With r²SCAN, we obtain for trigonal MgVAsO6 (space group P-31c, no. 163) a Bader partial charge averaged over Mg sites of 1.79 e, a Bader partial charge averaged over V sites of 2.38 e, a Bader partial charge averaged over As sites of 2.91 e and a Bader partial charge averaged over O sites of -1.18 e.